DFT results

1. Sr(OH)2 in No. 62: DFT-r2SCAN ΔEf -1.97 eV atom⁻¹; vs measured: formation enthalpy = -968.9 kJ/mol (298 K)
2. Pt5AlSb in No. 123: DFT-r2SCAN ΔEf -0.46 eV atom⁻¹
3. SrB2S4 in No. 14: DFT-r2SCAN ΔEf -1.10 eV atom⁻¹
4. Zr5Bi in No. 155: DFT-r2SCAN ΔEf -0.13 eV atom⁻¹
5. InSiS3 in No. 162: DFT-r2SCAN ΔEf -0.72 eV atom⁻¹
6. Zr3Te2 in No. 139: DFT-r2SCAN ΔEf -0.84 eV atom⁻¹
7. Li2RhO3 in No. 12: DFT-r2SCAN ΔEf -1.60 eV atom⁻¹
8. Heusler Fe2MnSi: DFT-r2SCAN ΔEf -0.18 eV atom⁻¹
9. CdIn4Sb4S in No. 160: DFT-r2SCAN ΔEf -0.32 eV atom⁻¹
10. CuScSeS in No. 12: DFT-r2SCAN ΔEf -1.39 eV atom⁻¹
11. SrSiF6 in No. 225: DFT-r2SCAN ΔEf -3.77 eV atom⁻¹
12. CrVW2O8 in Cmmm: r2SCAN+U ΔEf -2.30 eV atom⁻¹